Relaxed structures from a DFT study of the aqueous equilibrium [Zn(H2PO4)2(H2O)3] + H2PO4⁻ ⇌ [Zn(H2PO4)3(H2O)3]⁻; ligand, in any protonation state: phosphate

They can include metastable forms and fragments. Learned potentials proposed many of the starting structures.

A dissolved species (12 H, 15 O, 3 P and 1 Zn atoms, charge -1, singlet), relaxed in B3LYP-D4 in a continuum of water:
31
pbc="F F F"
Zn -0.029 -1.02 -0.644
O -0.722 -0.255 1.351
P -2.247 -0.169 1.892
O -2.307 -0.258 3.378
O -2.721 1.293 1.461
O -2.947 -1.227 1.068
O 1.762 -1.285 0.341
P 2.496 -0.073 0.874
O 1.683 0.847 1.75
O 3.13 0.733 -0.352
O 3.774 -0.51 1.71
O 0.554 0.915 -1.262
P -0.186 2.196 -0.908
O 0.133 3.332 -1.982
O 0.404 2.77 0.447
O -1.684 2.078 -0.865
O 0.673 -1.899 -2.433
O -0.931 -2.845 0.062
O -1.977 -0.615 -1.425
H 0.008 0.25 1.788
H -2.384 1.592 0.565
H 2.399 0.955 -0.978
H 4.328 -1.189 1.287
H 1.08 3.525 -2.096
H 0.921 2.096 0.986
H 0.036 -2.486 -2.871
H 1.473 -2.436 -2.308
H -0.38 -3.29 0.725
H -1.722 -2.516 0.553
H -2.582 -0.879 -0.69
H -2.036 0.368 -1.427

A dissolved species (8 H, 13 O, 3 P and 1 Zn atoms, charge -1, singlet), relaxed in B3LYP-D4 in a continuum of water:
25
pbc="F F F"
Zn 0.312 0.954 -0.188
O -1.802 2.825 1.599
P -2.441 1.597 1.021
O -1.661 0.953 -0.122
O -3.889 2.03 0.503
O -2.76 0.497 2.108
O 0.97 -0.393 1.086
P 0.174 -1.606 1.55
O -0.999 -1.359 2.446
O 1.162 -2.551 2.383
O -0.288 -2.433 0.286
O 1.061 0.573 -1.939
P 1.585 -0.762 -2.433
O 0.903 -2.007 -1.975
O 3.135 -0.748 -2.041
O 1.532 -0.776 -4.028
O 0.626 2.828 0.536
H -0.223 3.011 1.037
H 1.354 2.912 1.173
H 1.932 0.001 -4.456
H -2.05 -0.226 2.223
H 0.21 -2.251 -0.579
H -4.428 1.301 0.151
H 3.608 -1.572 -2.252
H 1.978 -2.796 1.913

A dissolved species (10 H, 14 O, 3 P and 1 Zn atoms, charge -1, singlet), relaxed in B3LYP-D4 in a continuum of water:
28
pbc="F F F"
Zn -0.384 0.115 0.248
O -1.756 1.208 1.36
P -2.788 2.097 0.71
O -3.656 1.489 -0.343
O -3.754 2.728 1.814
O -1.93 3.332 0.126
O 0.843 -0.922 -1.127
P 2.14 -0.454 -1.777
O 2.226 1.014 -2.056
O 3.355 -0.971 -0.902
O 2.338 -1.193 -3.183
O 0.224 -0.991 1.79
P 1.229 -2.12 1.662
O 1.012 -3.02 2.957
O 0.777 -3.091 0.473
O 2.667 -1.725 1.495
O 0.587 1.898 -0.156
O -1.986 -0.588 -0.896
H -2.724 0.074 -0.866
H 1.185 1.793 -0.945
H -3.296 3.151 2.562
H 2.35 -2.164 -3.131
H -0.046 2.619 -0.327
H -1.761 -0.718 -1.831
H 0.758 -2.56 -0.362
H 3.112 -1.255 0.042
H -2.426 3.937 -0.451
H 1.705 -3.684 3.112

A dissolved species (8 H, 13 O, 3 P and 1 Zn atoms, charge -1, singlet), relaxed in B3LYP-D4 in a continuum of water:
25
pbc="F F F"
Zn 0.263 1.005 -0.24
O -1.764 2.878 1.645
P -2.433 1.66 1.081
O -1.704 1.022 -0.1
O -3.897 2.104 0.624
O -2.714 0.551 2.17
O 0.956 -0.342 1.016
P 0.188 -1.567 1.492
O -0.972 -1.341 2.41
O 1.207 -2.499 2.303
O -0.287 -2.398 0.235
O 0.95 0.612 -2.016
P 1.565 -0.701 -2.453
O 0.919 -1.978 -2.021
O 3.084 -0.637 -1.953
O 1.612 -0.587 -4.044
O 0.627 2.868 0.491
H -0.198 3.056 1.027
H 1.38 2.934 1.1
H 1.889 -1.402 -4.498
H -2.01 -0.183 2.244
H 0.213 -2.224 -0.63
H -4.448 1.381 0.278
H 3.552 -1.489 -1.976
H 2.019 -2.724 1.817

A dissolved species with 12 outer waters (36 H, 27 O, 3 P and 1 Zn atoms, charge -1, singlet), relaxed in B3LYP-D4 in a continuum of water:
67
pbc="F F F"
Zn -0.493 -0.864 -1.366
O -1.423 -0.052 0.52
P -2.98 -0.054 0.941
O -3.132 -0.151 2.428
O -3.514 1.366 0.479
O -3.56 -1.168 0.102
O 1.229 -0.884 -0.182
P 1.844 0.411 0.337
O 0.868 1.275 1.104
O 2.445 1.218 -0.898
O 3.092 0.105 1.23
O -0.072 1.091 -2.021
P -0.947 2.326 -1.787
O -0.638 3.423 -2.873
O -0.513 2.988 -0.41
O -2.428 2.052 -1.816
O 0.475 -1.757 -2.977
O -1.258 -2.708 -0.595
O -2.432 -0.663 -2.326
H -0.771 0.51 1.005
H -3.157 1.656 -0.42
H 1.733 1.355 -1.567
H 3.757 -0.579 0.845
H 0.348 3.565 -3.07
H 0.013 2.392 0.199
H -0.187 -2.217 -3.553
H 1.158 -2.4 -2.709
H -0.739 -2.905 0.231
H -2.155 -2.48 -0.272
H -3.068 -0.941 -1.623
H -2.568 0.312 -2.386
O -2.205 1.92 3.951
H -2.37 2.746 3.471
H -2.599 1.212 3.384
O 0.364 0.963 3.785
H 0.601 1.085 2.837
H -0.514 1.409 3.881
O 4.688 -1.645 0.246
H 5.396 -1.24 -0.28
H 4.128 -2.139 -0.401
O -1.754 -2.564 -4.274
H -1.846 -2.279 -5.196
H -2.191 -1.865 -3.741
O 2.737 -2.804 -1.362
H 2.508 -3.667 -0.985
H 2.169 -2.153 -0.882
O -0.953 -1.509 3.583
H -0.392 -0.712 3.72
H -1.777 -1.132 3.202
O 1.484 1.066 -4.344
H 2.151 0.37 -4.246
H 0.868 0.931 -3.591
O 0.345 -2.88 1.577
H 0.825 -2.168 1.107
H -0.13 -2.41 2.308
O 4.22 2.072 3.017
H 3.848 1.415 2.4
H 3.623 2.038 3.8
O 1.886 3.618 -3.494
H 1.942 2.692 -3.841
H 2.453 3.631 -2.707
O -6.041 -2.253 0.484
H -5.145 -1.864 0.345
H -6.055 -3.041 -0.08
O 2.449 1.993 5.184
H 2.702 1.329 5.844
H 1.655 1.612 4.727

A dissolved species with 12 outer waters (32 H, 25 O, 3 P and 1 Zn atoms, charge -1, singlet), relaxed in B3LYP-D4 in a continuum of water:
61
pbc="F F F"
Zn -0.382 1.26 -0.541
O -2.419 2.221 1.804
P -3.118 1.278 0.869
O -2.338 1.001 -0.427
O -4.54 1.858 0.508
O -3.454 -0.115 1.546
O 0.424 -0.172 0.567
P -0.199 -1.538 0.858
O -1.284 -1.567 1.892
O 0.972 -2.497 1.324
O -0.771 -2.121 -0.499
O 0.469 1.045 -2.278
P 1.364 -0.12 -2.654
O 0.732 -1.489 -2.591
O 2.686 -0.094 -1.786
O 1.835 0.244 -4.129
O -0.244 3.05 0.344
H -0.946 2.997 1.037
H 0.644 3.199 0.801
H 2.426 -0.41 -4.542
H -2.648 -0.707 1.677
H -0.209 -1.907 -1.304
H -5.062 1.341 -0.203
H 2.822 -0.875 -1.144
H 1.786 -2.413 0.723
O -3.519 -0.886 -1.999
H -3.004 -0.246 -1.447
H -3.529 -1.703 -1.476
O -0.95 0.714 3.683
H -1.044 -0.143 3.219
H -1.452 1.331 3.105
O 4.884 -1.904 1.676
H 5.385 -2.683 1.961
H 4.191 -1.77 2.373
O 2.129 3.273 1.437
H 2.693 2.953 0.691
H 2.051 2.492 2.036
O -1.705 -1.676 -4.036
H -0.842 -1.636 -3.576
H -2.35 -1.385 -3.356
O 3.021 -2.137 -0.239
H 3.043 -2.869 -0.901
H 3.826 -2.16 0.344
O 3.591 2.36 -0.715
H 3.283 1.499 -1.068
H 4.534 2.231 -0.53
O 2.786 -1.541 3.422
H 2.474 -0.611 3.305
H 2.121 -2.047 2.919
O -4.468 4.649 -0.133
H -4.506 3.698 0.093
H -3.825 5.015 0.492
O 1.661 0.912 2.781
H 1.365 0.531 1.922
H 0.803 0.958 3.268
O -5.78 0.546 -1.342
H -6.473 -0.032 -0.987
H -5.066 -0.062 -1.659
O 2.436 -3.684 -2.38
H 1.773 -2.972 -2.536
H 1.914 -4.48 -2.198
